Calculated properties

formula  system  theory  remark  result
the reaction BH2N(C(CH3)(NCH3))(CH3)* → Me-amd* + BH2* on Ru(10-15)  Me-amd: N,N'-dimethylacetamidinate  rev-vdW-DF2  this method missed its lab check  activation barrier from the adsorbed reactant 0.81 eV; energy of the transition state relative to the gas-phase reactant -2.81 eV
*CH2C(O)CHC(CH2)O → *CH2C(O)CHC(CH)O + *H over Mo(321)  -  rev-vdW-DF2  this method missed its lab check  activation barrier from the adsorbed reactant 0.47 eV